formula; case; functional; remark; ground-state intrinsic atomic orbital charge q_IAO of O [e]
amorphous Al2O3 on amorphous InGaZn4O7; "O atom (bonded to 2 Al at 1.79 to 1.81 Å and 1 Zn at 1.92 Å; bonded to the added Zn; 5.2 Å into the amorphous Al2O3 from the interface) at Zn on Al's site (charge -1; 5.2 Å into the amorphous Al2O3 from the interface) in a stack"; HSE; one small model of the interface; -1.00
amorphous SiO2 on amorphous InGaZnO4 (model 2); "O atom (bonded to 1 H at 1.01 Å, 1 Ga at 1.89 Å and 1 In at 2.19 Å; bonded to the added H; 4.7 Å into the amorphous InGaZnO4 from the interface) at Al on Ga's site with added H (charge +1; 6.3 Å into the amorphous InGaZnO4 from the interface) in a stack"; HSE; "one small model of the interface; includes a wider rearrangement of the stack"; -0.74
all-amorphous Al2O3-on-In3GaZn2O8 stack; "O atom (bonded to 1 Ga at 1.88 Å, 2 Zn at 1.95 to 2.05 Å and 1 In at 2.31 Å; 5.3 Å from the defect's centre; 6.9 Å into the amorphous In3GaZn2O8 from the other interface) at an O vacancy with added 2 F (charge 0; 6.6 Å into the amorphous In3GaZn2O8 from the interface) in a stack"; HSE; "one small model of the interface; includes a wider rearrangement of the stack"; -1.02
SiO2 on (001)-oriented Si; "added O atom (bonded to 1 H at 0.96 Å and 1 Si at 1.62 Å with an angle of 118°; 2.7 Å into the amorphous SiO2 from the interface) at a Si dangling bond (backed by three O) with added OH (charge 0; 2.6 Å into the amorphous SiO2 from the interface) in a stack"; HSE; one small model of the interface; -0.85
HfO2 on (001)-oriented Si; "O atom (bonded to 3 Hf at 2.10 to 2.20 Å; 2.5 Å from the defect's centre; 2.4 Å into the amorphous HfO2 from the interface) at a Si dangling bond (backed by three Si) with added OH (charge 0; 0.5 Å into the amorphous HfO2 from the interface) in a stack"; HSE; one small model of the interface; -0.82
4H-SiC/SiO2 heterostructure formed on the polar faces; "O atom (bonded to 2 Si at 1.64 Å with an angle of 123°; 2.6 Å from the defect's centre; 1.7 Å into the amorphous SiO2 from the interface at the C face (000-1) of 4H-SiC) at an O vacancy (charge 0; 4.3 Å into the amorphous SiO2 from the interface at the C face (000-1) of 4H-SiC) in a stack"; HSE; one small model of the interface; -0.89
all-amorphous HfO2-on-In2O3 stack; "O atom (bonded to 3 Hf at 2.15 to 2.60 Å and 1 In at 2.18 Å; 2.3 Å from the defect's centre; 0.4 Å into the amorphous HfO2 from the interface) at an O vacancy (charge +2; at the interface) in a stack"; HSE; "one small model of the interface; includes a wider rearrangement of the stack"; -0.82